First-principles data

## monoclinic KTlPbI4 (space group Cm, monoclinic)
r²SCAN+rVV10 results
remark: doubtful: it includes the strain energy of another functional's geometry
Tl2PbI4–K2PbI4 mixing energy (C2/m endmembers as reference): -0.113 meV/atom